First-principles data

[HISS] orthorhombic PtAgCu2 (No. 65): atomic volume = 14 Å3/atom
[r2SCAN] tetragonal NbRuCu (No. 107): atomic volume = 15 Å3/atom
[HSE06] YZnSn2 (P4/nmm), +1% biaxial strain in the (001) plane: atomic volume = 23 Å3/atom
[MACE-MPA-0+D3(BJ) (machine-learned potential)] NaSbO2 (C2/c) (remark: doubtful: it relaxed to a cell whose proportions differ from the given one's by over 8%): atomic volume = 15 Å3/atom